[r2SCAN-D4//ωB97X-D3(BJ)] gas-phase formation of RuClF4 and SiCl3F from RuF5 and SiCl4 via ligand exchange (remark: not checked against measurements): enthalpic barrier on the quartet potential energy surface at 298 K with respect to infinitely separated reactants = -39.5 kJ/mol